Simulation summary

We ran r2SCAN on B-type scandium sesquioxide (space group C2/m) (ε = +1.5% along [001], all other strain components zero) and found that its total (electronic + ionic) dielectric constant is 24.5. Experiment gives unstrained Sc2O3 (phase not stated) a static permittivity of 14 (single crystal, 298 K, 50 Hz to 50 kHz).
We ran OFR2 on CoNiPt (space group Imm2) and found that its cell volume per atom is 12.2 Å³ per atom.
When TiZn (space group P4/nmm) is calculated with PBEsol, the phonon-limited in-plane resistivity ρab at 300 K is 26.20 micro-ohm cm, the phonon-limited resistivity along the c axis at 300 K is 48.39 micro-ohm cm, the electron-phonon mass enhancement parameter λ is 0.588 and the mean free path of electrons at 300 K is 5.018 nm.
We ran PBEsol+SOC on AgAu₃Ni₂ (space group P4/mmm) and found that its electronic density of states near the Fermi level (within about 0.2 eV) is 1.130 states/eV per atom, its largest atomic spin magnetic moment is 0.057 μB and its max. abs. orbital moment on a single atom is 0.005 μB.